CuGaSnSe4 (I-4) was studied in r²SCAN, where its volume equals 25.1 Å³ per atom.